First-principles data

According to r2SCAN, Mn substituting for Al at the coincidence interface of NiAl(110) with N-terminated wurtzite AlN(000-1) (one solute atom per 0.93 nm², matched at 8:11 surface cells, rotated by 12.4°, AlN strained by 3.7% and -2.7%) (remark: this method missed its lab check; an idealized interface, with no sites tried inside the AlN; the conductor would break within itself first) has a Rice-Wang change in the work of separation per solute atom (negative if embrittling) (solute on the NiAl fracture surface) of -0.06 eV and a change in the work of separation per area (solute on the NiAl fracture surface) of -0.01 J/m². At the rev-vdW-DF2//r2SCAN+rVV10 level, the reaction Pb(NMe2)* + F* + HNMe2(g) → Pb(NMe2)2* + HF(g) at a top Pb atom (originally bonded to 7 F) on β-PbF2(111) (1.35 nm² cell) (remark: not checked against measurements; may include a rearrangement of the surface) shows a reaction energy of the ligand's uptake of 1.43 eV. At the PBEsol on HSE06 geometries level, the Ga$_{Al}$-v$_{Al}$ associate in AlN (charge -1, spin 1, about C1 symmetry, nucleus: Al with 4 N at 1.86 to 1.89 Å, 3.8 Å from the atom with the most spin, mean of 2 alike) (remark: the isotropic part lacks core polarization) shows an isotropic ²⁷Al hyperfine coupling a of -10.9 MHz and an axial ²⁷Al hyperfine coupling b (A∥ = a + 2b) of 0.55 MHz. According to PW6B95-D3(BJ)//ωB97X-D3(BJ), the gas-phase ligand exchange GeCl(CH3)3 + Al(CH3)3 → Ge(CH3)4 + Al(CH3)2Cl (remark: not checked against measurements) has an activation enthalpy at 298 K (from separated reactants, singlet path) of 52.4 kJ/mol.